Crystal & Case & Theory & Remark & Result \\
\hline
clean Si(111)-2×2 with adatoms & band of the antisymmetric Si-H stretch of SiH3 bonded to Si (2 modes per cell) at the reacting site after the step SiH4(g) → SiH3* + H* (at an adatom and the nearest rest atom (bare Si and bare Si)), 1.5 nm² supercell & r2SCAN+rVV10 & the product may have lower forms & average length of the bonds undergoing the stretching vibration 1.487 Å; Cartesian force constant of the bonded pair projected onto the bond axis 16.5 eV/Å² \\
α-cristobalite SiO$_2$(101) surface with 2.4 trimethylsiloxy and 2.4 OH groups per nm² & band of the antisymmetric Si-O stretch of O bonded to two Si (the higher in wavenumber of 2 such; one mode per cell), 1.6 nm² supercell & rev-vdW-DF2 & one of several forms of this termination & average length of the bonds undergoing the stretching vibration 1.637 Å \\
Ge(100)-(2×1) with 0.5 ML OH and 0.5 ML H (one of each on every dimer, OH all on one side of the row) & band of the Ge-O stretch of O bonded to Ge and Hf (mixed with the Hf-O stretch of O bonded to Ge and Hf; one mode per cell) at the reacting site after the step O-H* + HfCl4 → O-HfCl3* + HCl, 1.3 nm² supercell & DFT (PBEsol) & the product may have lower forms & average length of the bonds undergoing the stretching vibration 1.808 Å \\
($\bar{1}$11) facet of monoclinic HfO$_2$ hydroxylated to 2.3 terminal and 2.3 bridging OH sites per nm² & band of the antisymmetric Hf-O stretch of O bonded to two Hf (mixed with the antisymmetric Hf-O stretch of O bonded to three Hf; one mode per cell) at the reacting site after the step O-H* + O-HfCl3* → (O)2HfCl2* + HCl (earlier: HfCl4 binds at O-H and loses Cl as HCl), 1.3 nm² supercell & DFT (PBEsol) & the product may have lower forms & average length of the bonds undergoing the stretching vibration 1.899 Å \\